Simulation summary

| crystal | space group | theory | largest altermagnetic splitting [eV] | mean altermagnetic splitting [eV] | lead of the best altermagnetic order over the best other [meV per magnetic atom] |
|---|---|---|---|---|---|
| rutile MnF2 | P42/mnm | r2SCAN+U | 0.24 | 0.058 | 5.1 |